Calculated properties

The neutral point defect Se(Ag) in tetragonal AgInSe2 (32-atom supercell) was studied in r²SCAN, where its calculated HOMO-LUMO energy gap ΔEHL equals 0.000 eV.
A neutral Mo vacancy in a sheet of MoSTe (under +1% of biaxial strain in its plane, 36-atom cell) was studied in HSE06, where its calculated HOMO-LUMO energy gap ΔEHL equals 0.469 eV.